MoTi3N2 (#44) by r²SCAN => density of states within about 0.2 eV of the Fermi level 0.664 states/eV per atom
cobalt disilicide (CoSi2), (111)-cut slab, thickness ~12 Å, V replacing the outermost Si atoms by WC (remark: doubtful) => density of states within about 0.2 eV of the Fermi level 0.438 states/eV per atom